Simulation summary

formula; symmetry; theory; Fermi-level density of states [per eV per atom]
Am2Ti2O5S2; I4/mmm, No. 139; r2SCAN meta-GGA; 0.057
BaCaZn3; Cmcm, No. 63; r2SCAN meta-GGA; 0.80